DFT results

Within HSEsol+SOC, Zr2Mo3Cr (space group R-3m) is found to have a computed band gap of 0.00 eV.
Within TM, the yttrium copper phosphide YCuP2 (space group I-4m2, tetragonal) (remark: doubtful) is found to have a mean Fermi velocity of 4.670 10⁵ m/s.
Zn2Ga2O5 (space group R3m) was studied in GGA-PBEsol (remark: without LO-TO splitting), where its highest zone-center phonon frequency equals 669 cm-1.
Within GGA-PBEsol, the calcium thallium iodide CaTl2I4 (space group C2/m, monoclinic) is found to have a static dielectric constant of 12.7.